According to DFT (LDA), MoSn2S6 (C2/m) (-2.4% biaxial strain in the (001) plane) has a calculated band gap of 0.00 eV.

According to PET-MAD-S 1.6 (machine-learned potential), In2Ga3AuSb6 (P3m1) has a second-order elastic constant C44 of 15.34 GPa, a Poisson's ratio (Voigt–Reuss–Hill average) of 0.327, a speed of sound (longitudinal, polycrystalline) of 3.456 km/s, a polycrystalline shear wave velocity of 1.752 km/s and a θ_D^el of 186.4 K.

At the WC level, TiTaCoAl3 (Amm2) (+1.5% biaxial strain in the (010) plane) shows an average DOS within approximately ±0.2 eV of the Fermi level of 0.471 states/eV per atom.

According to DFT-PBE, K6BiSbO8 (P2, no. 3) has a V/N of 17.5 Å³/atom.